InGa3P2Sb2 (R3m), neutral V_Sb (next to 1 Ga and 3 In), 32-atom cell / r2SCAN meta-GGA / mean outward shift of the defect site's first shell of neighbours: -0.305 Å / largest shift of a host atom: 0.548 Å